Calculated properties

InGaZnO<sub>4</sub> with an amorphous structure, reaction In-O + NH3 → In-NH2 + H-O of one molecule with one In-O bond, single representative site, r(In–O) = 2.14 Å, 6 O on the attacked In, 1 Ga + 2 In on the leaving O, angles to the bond 120°/131°
functional: transition-state theory on r2SCAN+rVV10
remark: not checked against measurements; a learned potential made the glass; other bonds change too; rough, as the saddle's unstable mode wasn't resolved; no tunnelling or back reaction
log10 of the prefactor in s⁻¹ (including the zero-point term, 25 °C): 14.6
log10 of the prefactor in s⁻¹ (including the zero-point term, 400 °C): 13.5
log10 of the prefactor in s⁻¹ (including the zero-point term, 900 °C): 13.2

amorphous SiOCN with 11% H (modelled as Si40O40N18C10H14), reaction Si-N + H2S → Si-SH + H-N of one molecule with one Si-N bond, at one 1.81 Å bond picked as typical, with the attacked Si bonded to 2 O and 2 N, and the leaving N to 3 Si at angles of 106° and 127° to the bond
functional: transition-state theory on r2SCAN+rVV10
remark: not checked against measurements; the glass is a bond-switching model; no tunnelling or back reaction
log10 of the prefactor in s⁻¹ (including the zero-point term, 25 °C): 12.5
log10 of the rate constant in s⁻¹ (once the molecule is beside the bond, 400 °C): -6.5
log10 of the rate per bond in s⁻¹ (in equilibrium with the gas at 1 bar, 400 °C): -11.2
log10 of the prefactor in s⁻¹ (including the zero-point term, 400 °C): 11.9
log10 of the rate constant in s⁻¹ (once the molecule is beside the bond, 900 °C): 1.1
log10 of the rate per bond in s⁻¹ (in equilibrium with the gas at 1 bar, 900 °C): -4.3

LaAlO<sub>3</sub> with an amorphous structure, reaction La-O + H2 → La-H + H-O of one molecule with one La-O bond, one representative site: d(La–O) = 2.5 Å, attacked La neighbors 8 O, leaving O neighbors 1 Al + 3 La, ∠La–O–X = 92°, 98°, 104° from this bond
functional: transition-state theory on r2SCAN+rVV10
remark: not checked against measurements; a learned potential made the glass; other bonds change too; includes the molecule's move from another atom, where it may react more easily; leaves out any barrier to the bond's final parting; no tunnelling or back reaction
log10 of the prefactor in s⁻¹ (including the zero-point term, 25 °C): 13.1
log10 of the prefactor in s⁻¹ (including the zero-point term, 400 °C): 13.0
log10 of the prefactor in s⁻¹ (including the zero-point term, 900 °C): 12.9

silicon (amorphous, hydrogenated, 10 at.% H, cell formula H<sub>12</sub>Si<sub>108</sub>), reaction Si-H + H2S → Si-SH + H2 of one molecule with one Si-H bond, at a single 1.5 Å bond chosen to give a low transition state, with the attacked Si bonded to 1 H and 3 Si and the departing H bonded to 1 Si
functional: transition-state theory on r2SCAN+rVV10
remark: not checked against measurements; a learned potential made the glass; other bonds change too; the highest of 3 saddles; includes the molecule's move from another atom, where it may react more easily; a higher saddle may lie on the way; the gap nearly closes, so one determinant may be unreliable; no tunnelling or back reaction
log10 of the prefactor in s⁻¹ (including the zero-point term, 25 °C): 15.0
log10 of the rate constant in s⁻¹ (once the molecule is beside the bond, 400 °C): 6.2
log10 of the prefactor in s⁻¹ (including the zero-point term, 400 °C): 14.7
log10 of the rate constant in s⁻¹ (once the molecule is beside the bond, 900 °C): 9.9
log10 of the prefactor in s⁻¹ (including the zero-point term, 900 °C): 14.7

amorphous TiSi2O6, reaction Ti-O + NH3 → Ti-NH2 + H-O of one molecule with one Ti-O bond, at one 1.79 Å bond picked as typical, with the attacked Ti bonded to 4 O, and the leaving O to 1 Si and 1 Ti at an angle of 129° to the bond
functional: transition-state theory on r2SCAN+rVV10
remark: not checked against measurements; a learned potential made the glass; other bonds change too; includes the molecule's move from another atom, where it may react more easily; the attacked bond doesn't fully break; no tunnelling or back reaction
log10 of the prefactor in s⁻¹ (including the zero-point term, 25 °C): 14.8
log10 of the prefactor in s⁻¹ (including the zero-point term, 400 °C): 13.5
log10 of the prefactor in s⁻¹ (including the zero-point term, 900 °C): 13.2

WO<sub>3</sub> with an amorphous structure, reaction W-O + NH3 → W-NH2 + H-O of one molecule with one W-O bond, attack on W bonded to 6 O, cleaving one typical 1.93 Å bond to O that bridges 2 W at 109°
functional: transition-state theory on r2SCAN+rVV10
remark: not checked against measurements; a learned potential made the glass; its cells are open ones, with large voids; the attacked bond doesn't fully break; no tunnelling or back reaction
log10 of the prefactor in s⁻¹ (including the zero-point term, 25 °C): 15.1
log10 of the prefactor in s⁻¹ (including the zero-point term, 400 °C): 13.9
log10 of the prefactor in s⁻¹ (including the zero-point term, 900 °C): 13.5

x = 1.5 composition of a-SiOₓ modeled by Si<sub>44</sub>O<sub>66</sub>, reaction Si-O + HCl → Si-Cl + H-O of one molecule with one Si-O bond, a single 1.63 Å bond, picked for its low product energy, between the attacked Si (bound to 4 O) and the leaving O (bound to 2 Si, bond angle 153°)
functional: transition-state theory on r2SCAN+rVV10
remark: not checked against measurements; the glass is a bond-switching model; no tunnelling or back reaction
log10 of the prefactor in s⁻¹ (including the zero-point term, 25 °C): 12.1
log10 of the rate constant in s⁻¹ (once the molecule is beside the bond, 400 °C): 3.2
log10 of the rate per bond in s⁻¹ (in equilibrium with the gas at 1 bar, 400 °C): -3.8
log10 of the prefactor in s⁻¹ (including the zero-point term, 400 °C): 12.3
log10 of the rate constant in s⁻¹ (once the molecule is beside the bond, 900 °C): 7.2
log10 of the rate per bond in s⁻¹ (in equilibrium with the gas at 1 bar, 900 °C): 0.2

OSG (SiCOH) with one methyl group per three Si atoms (modeled as Si<sub>30</sub>C<sub>10</sub>O<sub>55</sub>H<sub>30</sub>), reaction Si-CH3 + H2S → Si-SH + CH4 of one molecule with one Si-CH3 bond, site selected for a low-lying product state, Si–C distance 1.84 Å, first shell of 3 O and 1 C for the attacked Si, 3 H and 1 Si for the leaving C, Si–C–neighbor angles 110°, 111°, 112°
functional: transition-state theory on r2SCAN+rVV10
remark: not checked against measurements; the glass is a bond-switching model; no tunnelling or back reaction
log10 of the prefactor in s⁻¹ (including the zero-point term, 25 °C): 11.8
log10 of the rate constant in s⁻¹ (once the molecule is beside the bond, 400 °C): -8.4
log10 of the rate per bond in s⁻¹ (in equilibrium with the gas at 1 bar, 400 °C): -11.6
log10 of the prefactor in s⁻¹ (including the zero-point term, 400 °C): 11.3
log10 of the rate constant in s⁻¹ (once the molecule is beside the bond, 900 °C): -0.2
log10 of the rate per bond in s⁻¹ (in equilibrium with the gas at 1 bar, 900 °C): -4.3